DFT results

Pt$_{2}$Ge on InGaP$_{2}$(001) was studied in r2SCAN, where its interface energy equals 0.27 J/m².
the crystalline Zr$_{3}$AlC$_{4}$/amorphous HfO$_{2}$ interface, with 4.5 O/nm² at the interface was studied in r2SCAN with HSE06 band edges (remark: a learned potential made the glass; doubtful), where its hole barrier equals 4.498 eV.
Within r2SCAN with HSE06 band edges, NbS on GaAs(110) (remark: this method failed its lab check) is found to have an electron barrier of 1.15 eV and a hole barrier of 0.08 eV.
Within r2SCAN+rVV10, a film of cubic CoO(100) on hexagonal AgCoO$_{2}$(10$\bar{1}$0) is found to have a work of separation of 1.22 J/m², a shortest distance across of 2.07 Å and an interface dipole of -0.78 eV.
Within r2SCAN+rVV10, a film of Zn(0001) on rhombohedral trifluoride-type AlF$_{3}$(11$\bar{2}$0) (remark: this method failed a lab check: a work of adhesion's change between two substrates) is found to have a work of separation of 0.22 J/m², a work of adhesion (at most twice the metal's surface energy) of 0.22 J/m² and a contact angle of 129 degrees.
Within r2SCAN with HSE06 band edges, NiSi$_{2}$ on Si(001), with segregated N (remark: this method failed its lab check) is found to have an electron barrier of 0.35 eV and a hole barrier of 0.77 eV.
Within r2SCAN, Au$_{2}$Pb on BeTe(110) is found to have an interface energy of 0.51 J/m².
a film of Sb(0001) on CrB-type NbB(010) was studied in r2SCAN+rVV10, where its work of separation equals 2.50 J/m², its work of adhesion (at most twice the metal's surface energy) equals 0.60 J/m², its contact angle equals 0 degrees and its spacing equals 1.99 Å.
Within r2SCAN+rVV10 with HSE06 band edges, α-In$_{2}$Se$_{3}$ monolayer (octahedral In down) contacted by Sc(0001) (remark: the sheet didn't stay whole; this method failed a lab check: a barrier's change between two contacts, against spectra) is found to have an electron barrier of -0.008 eV and a hole barrier of 1.546 eV.
a cubic GaN(110)/orthorhombic YFeO$_{3}$(001) heterostructure was studied in r2SCAN+rVV10 with HSE06 band edges, where its valence offset (film less substrate) equals 0.75 eV and its conduction offset (film less substrate) equals 0.13 eV.
a film of cubic VN(100) on trigonal La$_{2}$O$_{3}$(0001) was studied in r2SCAN+rVV10 (remark: this method failed a lab check: work of separation), where its work of separation equals 1.03 J/m².
a film of Ta(110) on rock salt-type BaO(001) was studied in r2SCAN+rVV10 (remark: this method failed a lab check: a work of adhesion's change between two substrates), where its work of separation equals 1.52 J/m², its work of adhesion (at most twice the metal's surface energy) equals 1.52 J/m² and its contact angle equals 118 degrees.
Within a dielectric-dependent hybrid + SOC, the interface of PbHfO$_{3}$ with BaSn$_{0.5}$Hf$_{0.5}$O$_{3}$ grown on LaInO$_{3}$(001) is found to have a hole barrier from the first layer into the second of 1.215 eV, a calculated first layer's gap of 3.333 eV and a calculated second layer's gap of 6.555 eV.
Within r2SCAN, In substituting for Ga at the Au(001)/GaAs(001) interface (areal density 1.56 × 10¹⁴ cm⁻²) (remark: an idealized interface; this method failed its lab check on Si and Ge) is found to have a segregation energy (from the interior of GaAs) of -0.32 eV and a shift of the electron barrier (doped less clean) of 0.02 eV.
In0.5625Al0.4375As0.75Sb0.25/In0.8125Al0.0625Ga0.125As on InP(001) was studied in HSE06 + SOC, where its electron barrier from the first layer into the second equals -0.545 eV, its hole barrier from the first layer into the second equals 0.081 eV, its calculated first layer's gap equals 0.986 eV and its calculated second layer's gap equals 0.522 eV.
Within HSE06, interfacial C on Ge lattice sites at the Al(001)/Ge(001) contact (areal density 1.55 × 10¹⁴ cm⁻²) (remark: another sort of site lies lower; an idealized interface; the same calculation in r2SCAN failed its lab check) is found to have a segregation energy (from the interior of Ge) of -1.03 eV and a shift of the electron barrier (doped less clean) of 0.17 eV.
Within HSE06 + SOC, the interface of Zn$_{0.25}$Mg$_{0.75}$Se$_{0.875}$Te$_{0.125}$ with InP grown on InP(110) (remark: this method failed a lab check: barrier for electrons) is found to have an electron barrier from the first layer into the second of -0.619 eV.
Within r2SCAN+rVV10 with HSE06 band edges, a tetragonal CuGaTe$_{2}$(110)/tetragonal ZnSnAs$_{2}$(110) heterostructure (remark: not checked against measurements) is found to have a valence offset (film less substrate) of 0.08 eV and a conduction offset (film less substrate) of 0.64 eV.
bilayer Ta2Te was studied in r2SCAN+rVV10 (remark: this method failed a lab check: work of separation), where its work of separation equals 0.526 J/m².
PtSeS on PtS2 was studied in r2SCAN+rVV10 with HSE06 band edges (remark: this method failed a lab check: barrier for holes), where its hole barrier from the lower sheet into the upper equals -0.183 eV.
a film of rhombohedral KNdS$_{2}$(0001) on orthorhombic MgB$_{7}$(011) was studied in r2SCAN+rVV10, where its work of separation equals 0.45 J/m², its shortest distance across equals 2.96 Å and its interface dipole equals -2.82 eV.
Within r2SCAN+rVV10, a film of hexagonal C(0001) on monoclinic ZrSe$_{3}$(001) is found to have a shortest distance across of 3.59 Å and an interface dipole of -0.56 eV.
ScNi on 4H-SiC(000$\bar{1}$) was studied in r2SCAN, where its interface energy equals 0.84 J/m².
Within r2SCAN+rVV10 with HSE06 band edges, C2/m Al2O3(100) on P312 SrGeTeO6(11-20) is found to have a valence offset (film less substrate) of 0.99 eV and a conduction offset (film less substrate) of 2.39 eV.